Computed values

- titanium vanadium sulfide TiVS₃ (P2₁/m): hybrid DFT (HSE06) (remark: doubtful: it includes the strain energy of another functional's geometry) formation enthalpy -1.31 eV per atom
- CdSn4Te5 (I4/mmm): hybrid DFT (HSE06) (remark: doubtful: it includes the strain energy of another functional's geometry) formation enthalpy -0.29 eV per atom
- V₃BC (Cmcm): DFT (LDA) (remark: doubtful: it includes the strain energy of another functional's geometry) formation enthalpy -0.63 eV per atom
- Ca₂AlGeP (P2₁/m): DFT (r2SCAN) formation enthalpy -0.90 eV per atom